Q: What does r²SCAN+rVV10 give for Tb3SiBr3 (I4132)?
A: The bulk modulus is 44 GPa.

Q: What does r²SCAN give for CoMn₇ (#229)?
A: The bulk modulus is 89 GPa.

Task: estimate the r²SCAN result for TiPdMnSe₄ (#8).
Answer: bulk modulus 61 GPa

Q: What does r²SCAN give for AuNb₅Ta₂ (#139)?
A: The bulk modulus is 192 GPa.

Q: What does r²SCAN give for InAu₂La₃ (#123)?
A: The bulk modulus is 64 GPa.

Q: What does r²SCAN+rVV10 give for Sr₄P₂Se (#227)?
A: The bulk modulus is 35 GPa.

Q: What does r²SCAN give for Al₉Ni₂ (#14)?
A: The bulk modulus is 112 GPa.

Q: What does r²SCAN give for ordered In₀.₅Al₀.₅F₃ (#163)?
A: The bulk modulus is 47 GPa.

Task: estimate the r²SCAN+rVV10 result for ZnRhBa₂N (#123).
Answer: bulk modulus 61 GPa

Task: estimate the r²SCAN result for CoSbAs (#14).
Answer: bulk modulus 124 GPa

Q: What does r²SCAN give for Er2CoGa8 (P4/mmm)?
A: The bulk modulus is 89 GPa.

Task: estimate the r²SCAN result for InNi₄Ti₅ (#83).
Answer: bulk modulus 154 GPa

Q: What does r²SCAN give for ZrIn2 (Cmmm)?
A: The bulk modulus is 90 GPa.

Q: What does r²SCAN give for Sc₃AuO₆ (#2)?
A: The bulk modulus is 181 GPa.

Q: What does r²SCAN+U give for BaV(PO4)2 (C2/m)?
A: The bulk modulus is 69 GPa.

Q: What does r²SCAN+rVV10 give for BSeF (#160)?
A: The bulk modulus is 36 GPa.

Task: estimate the r²SCAN result for TlSn₂P₃O₁₂ (#167).
Answer: bulk modulus 131 GPa

Q: What does r²SCAN give for Zn₅Mg₇Ca (#44)?
A: The bulk modulus is 51 GPa.

Q: What does r²SCAN give for Zn₂TiY (#123)?
A: The bulk modulus is 83 GPa.

Task: estimate the r²SCAN result for Al₄Ga₂Ba (#65).
Answer: bulk modulus 52 GPa

Q: What does r²SCAN+rVV10 give for SnSe₂ (#122)?
A: The bulk modulus is 19 GPa.

Task: estimate the r²SCAN result for La2AgMnSe5 (Cmcm).
Answer: bulk modulus 66 GPa

Task: estimate the r²SCAN+rVV10 result for Ga₂AgAsSe₂ (#119).
Answer: bulk modulus 64 GPa

Task: estimate the r²SCAN+rVV10 result for C₆H₄FeN₃O₄S (#2).
Answer: bulk modulus 12 GPa